Calculated properties

Ba1 O6 Ru2 Sr1 [Amm2], +1.5% biaxial strain in the (100) plane by MACE-MPA-0 (machine-learned potential) → strain energy E$_{s}$ 4.364 meV/atom, avg. in-plane stress (+ = tension) 3.529 GPa
Si4 Ti1 V1 [Amm2], -3% uniaxial strain along [001] by PET-OMat-S (machine-learned potential) → strain energy E$_{s}$ 6.700 meV/atom, axial stress under uniaxial loading (tensile positive) -5.357 GPa
ScIn3N4 [Cm], +0.8% biaxial strain in the (001) plane by PBEsol → strain energy E$_{s}$ 1.112 meV/atom, avg. in-plane stress (+ = tension) 1.582 GPa
Mg1 O1 [P4$_{2}$/mnm], +1% uniaxial strain along [001] by rigid-ion Morse (force field) → strain energy E$_{s}$ 0.261 meV/atom, axial stress under uniaxial loading (tensile positive) 0.661 GPa
As1 Nb4 P3 [C2], -2.4% uniaxial strain along [010] by PET-OMat-S (machine-learned potential) → strain energy E$_{s}$ 5.693 meV/atom, axial stress under uniaxial loading (tensile positive) -4.514 GPa
Be1 S4 Zn3 [P3m1], -2% biaxial strain in the (11-20) plane by PET-OMat-S (machine-learned potential) → strain energy E$_{s}$ 6.899 meV/atom, avg. in-plane stress (+ = tension) -2.912 GPa
Li1 Na1 Pd6 [C2/m], -1% biaxial strain in the (001) plane by PET-OMat-S (machine-learned potential) → strain energy E$_{s}$ 1.306 meV/atom, avg. in-plane stress (+ = tension) -1.338 GPa
S2 W1 [P6$_{3}$/mmc], +3% uniaxial strain along [11-20] by PBE (remark: doubtful: it includes the strain energy of another functional's geometry) → strain energy E$_{s}$ 3.044 meV/atom
Ge1 O2 Sn1, 2D sheet, -1.2% uniaxial strain along a shortest lattice vector by PBE → strain energy E$_{s}$ 0.614 meV/atom, uniaxial stress (tension positive) -0.359 N/m
Ca3 P2 [P$\bar{3}$m1], -1% uniaxial strain along [11-20] by PET-OMat-S (machine-learned potential) → strain energy E$_{s}$ 0.365 meV/atom, axial stress under uniaxial loading (tensile positive) -0.438 GPa
Hg1 Te2 Zn1 [P3m1], +0.5% uniaxial strain along [0001] by PBEsol → strain energy E$_{s}$ 0.127 meV/atom, axial stress under uniaxial loading (tensile positive) 0.343 GPa
Fe2 Ge1 S4 [Fd$\bar{3}$m], +1.6% biaxial strain in the (001) plane, other dimensions held by PBEsol (remark: doubtful) → strain energy E$_{s}$ 5.561 meV/atom
Ni7 Pt1 Si8 [Cm], +3% uniaxial strain along [010] by PBE (remark: doubtful) → strain energy E$_{s}$ 3.677 meV/atom
In3 S1 Se2 [Cm], +1.5% biaxial strain in the (001) plane by PBE+D3(BJ) → strain energy E$_{s}$ 2.958 meV/atom, avg. in-plane stress (+ = tension) 1.105 GPa
Sc5In3N8 [Pmm2], +1.6% uniaxial strain along [010] by PBE → strain energy E$_{s}$ 1.991 meV/atom, axial stress under uniaxial loading (tensile positive) 3.337 GPa
Ge2 Sc2 Te5 [P$\bar{3}$m1], +2.4% uniaxial strain along [11-20] by rev-vdW-DF2 → strain energy E$_{s}$ 3.184 meV/atom, axial stress under uniaxial loading (tensile positive) 1.504 GPa
ScInGa2Al2N6 [Cm], +0.5% biaxial strain in the (100) plane by r²SCAN → strain energy E$_{s}$ 0.515 meV/atom, avg. in-plane stress (+ = tension) 1.524 GPa
SrCaTi2O6 [Cmmm], -1% biaxial strain in the (001) plane by r²SCAN → strain energy E$_{s}$ 2.378 meV/atom, avg. in-plane stress (+ = tension) -3.337 GPa
CuAu-ordered InGaSb2 [P-4m2], +1.6% uniaxial strain along [100], other dimensions held by PBEsol → strain energy E$_{s}$ 1.907 meV/atom, axial stress under uniaxial loading (tensile positive) 1.278 GPa
karrooite (MgTi2O5) [Cmcm], +2% biaxial strain in the (001) plane, other dimensions held by GFN1-xTB (tight binding) → strain energy E$_{s}$ 7.463 meV/atom, avg. in-plane stress (+ = tension) 5.716 GPa
As2 Cu3 K3 [R$\bar{3}$m], +3% biaxial strain in the (0001) plane by SevenNet-0 (machine-learned potential) → strain energy E$_{s}$ 4.135 meV/atom, avg. in-plane stress (+ = tension) 0.797 GPa
Cd2 Cl6 Zn1, 2D sheet, +1.2% biaxial strain in its plane by PBE+D3 → strain energy E$_{s}$ 1.621 meV/atom, avg. in-plane σ$_{2D}$ (tension > 0) 0.562 N/m
Cd1 Ge1 Sb2 Te5 [P3m1], -1% biaxial strain in the (0001) plane by rev-vdW-DF2 → strain energy E$_{s}$ 1.339 meV/atom, avg. in-plane stress (+ = tension) -0.712 GPa
Ge1 Pd3 Sn1 Zn3 [Pm], +2.4% biaxial strain in the (001) plane by PET-OMat-S (machine-learned potential) → strain energy E$_{s}$ 4.356 meV/atom, avg. in-plane stress (+ = tension) 1.992 GPa